Computed values

compound & space group & case & theory & remark & result & measured \\
\hline
CoFe$_9$Pt$_2$ & P2/m & neutral Fe vacancy defect (site 6 of 6), supercell of 24 atoms & DFT-r2SCAN & doubtful: a label or description may not fit the structure that was computed & average outward movement of the atoms coordinating the defect site -0.024 angstrom & - \\
AgLi$_2$P & P6$_3$/mmc & (0001) surface plane, slab thickness = 7.6 Å & DFT-PBEsol & - & E$_{vac}$ − E$_F$ 1.98 eV & - \\
Ge$_4$Se$_3$Te & - & nanosheet & DFT-HSE06 & - & calculated energy gap 1.46 eV & - \\
Al$_3$As$_3$Ga$_3$P$_2$Sb & Cm & - & GFN1-xTB (tight binding) & - & volume 23.1 Å³/atom & - \\
Cd$_2$O$_7$Zn$_5$ & R3m & - & DFT-PBE & - & bulk modulus 114 GPa & - \\
CdMgS$_5$Zn$_3$ & R3m & - & DFT-PBE & doubtful: it includes the strain energy of another functional's geometry & formation energy per atom -0.87 eV atom⁻¹ & - \\
indium aluminum gallium telluride (In$_2$AlGaTe$_4$) & P3m1 & Zn$_{Al}$, 1 of 4 replaced & r²SCAN+D3(BJ) & doubtful: the moment doesn't fit the electron count, so bands are partly filled on this k-mesh & net μ$_{spin}$ per cell 0.559 Bohr magnetons; max. atomic spin moment m$_s$ 0.034 Bohr magnetons & - \\
CdTe$_4$Zn$_3$ & P$\bar{4}$3m & - & HSE06@PBE & - & calculated energy gap 1.94 eV & - \\
L12 Co$_3$Pt & - & (111) surface plane, slab thickness = 8.3 Å & DFT-r2SCAN & - & magnetization M 1.51 μB/atom & - \\
zinc sulfide (ZnS) & - & thin (110)-oriented layer, t ≈ 10 Å, outermost S atoms replaced with O & HSE06+D3(BJ) & - & EA 3.68 eV & - \\
CoMn & R-3m & (10-10) surface, 5.6 Å film & DFT-PBEsol & doubtful & electronic density of states near the Fermi level (within about 0.2 eV) 2.002 states/eV per atom & - \\
Al$_2$CS & R3m & (11$\bar{2}$0) surface plane, slab thickness = 13.8 Å & DFT (LDA) & - & E$_{vac}$ − E$_{VBM}$ 4.77 eV & - \\
AlN$_3$ScY & P3m1 & neutral Al-on-Y antisite, supercell of 24 atoms & DFT-PBEsol & - & calculated largest gap near E$_F$ 0.608 eV; calculated occupied-unoccupied gap 0.608 eV & - \\
zinc aluminate spinel & Fd$\bar{3}$m & - & DFT (LDA) & - & formation energy per atom -2.99 eV atom⁻¹ & formation enthalpy = -493.6 kcal/mol, or -3.058 eV/atom (gahnite, 298 K) \\
Al$_3$As$_2$GaPSb & Pm & - & PBE+D3 & doubtful & effective mass of electrons 0.19 m_0 & - \\
Hf$_3$Sc & P6$_3$/mmc & - & rVV10 & doubtful: it includes the strain energy of another functional's geometry & formation energy per atom -0.01 eV atom⁻¹ & - \\
Pb2HfTiO6 & P4mm & neutral O vacancy (next to 1 Hf and 1 Ti), 30-atom cell, from the pure elements & DFT-PBEsol & - & formation enthalpy 5.04 eV & - \\
iron (Fe) & Fm$\bar{3}$m & (001) surface plane, slab thickness = 8.5 Å & DFT (LDA) & doubtful & E$_{surf}$ 4.24 J m-2 & Fe (phase not stated): mean surface energy = 2.08 J/m² (at melting point) \\
indium arsenide (InAs) & - & thin (110)-oriented layer, t ≈ 9 Å, outermost As atoms replaced with N & RPBE+D3(BJ) & - & EA 4.53 eV & - \\
MnS$_2$Zn & Cm & neutral Zn-on-Mn antisite, 32-atom cell, chemical potentials of the pure elements & AM05 & doubtful: it includes the strain energy of another functional's geometry & formation enthalpy -0.51 eV & - \\
S$_3$SeSr$_4$ & Pm$\bar{3}$m & - & DFT-PBE & - & formation energy per atom -2.12 eV atom⁻¹ & - \\
HSn$_3$ & - & nanosheet, H → Br in the outermost H layer & DFT-PBE & - & E$_{vac}$ − E$_F$ 5.78 eV & - \\
Sc2SeTe2 & R3m & sheet, 3 layers & PBE+D3(BJ) & - & cleavage energy E$_{cl}$ 0.42 J m-2 & - \\
ScGa2AlO6 & Cm & neutral O vacancy (next to 1 Ga and 2 Sc), 30-atom cell, from the pure elements & SevenNet-l3i5 (machine-learned potential) & - & formation enthalpy 4.93 eV & - \\